Simulation summary

Within HSE06 ΔSCF on r2SCAN+rVV10 geometries, a C atom (bonded to 3 H and Ga; one of 3 alike) of intact adsorbed GaMe3 on silanol-terminated SiO₂ (α-cristobalite, (101) face) with 4.9 single ≡Si–OH sites per nm² (at a coverage of 0.61/nm²) (remark: not checked against measurements) is found to have a C 1s core-level shift relative to C bonded to 3 H and Ga in gas-phase GaMe3 of -0.77 eV.